First-principles data

r2SCAN+rVV10 predicts that the reaction MoF6 → MoF5* + F* on hydroxylated monoclinic HfO2(-111), with 2.3 terminal OH and 2.3 bridging OH per nm² (1.31 nm² cell) (remark: this method missed its lab check on barriers; a higher saddle may lie on the way; an unconfirmed saddle; other bonds change too) has an apparent activation energy relative to the separated reactants of -1.75 eV.